First-principles data

Compound  Symmetry  System  Theory  Remark  Result
Al7P4Sb3  No. 146  -  DFT (PBEsol)  -  B0 70 GPa
WMo2S3Te3  Cm  -  r2SCAN+D3(BJ)  -  ΔEf -0.58 eV atom⁻¹
BaZn2Si2  I4/mmm  -  PET-OMAD-S (machine-learned potential)  -  volume per atom 19.8 A^3/atom
Ba2Mg2ScBi4 (0 0 1)  No. 12  14.4 Å thick  DFT-LDA  -  N(E) within ~0.2 eV of EF 0.183 states/eV per atom
MoCr4 (1 0 0)  No. 87  6.5 Å thick  DFT-LDA  doubtful: it includes the strain energy of another functional's geometry  γ_surf 3.57 J m⁻²
Cu8GaAl2 (1 0 0)  No. 2  7.1 Å thick  PET-MAD-S 1.6 (machine-learned potential)  -  γ_surf 1.77 J m⁻²
In2SnS  No. 122  Ge_Sn center, 1 out of 8  DFT (PBEsol)  -  ΔE_sub -0.03 eV
Sr2Ti2AsSbOF2  No. 107  -  hybrid DFT (HSE06)  -  calculated energy band gap 0.00 eV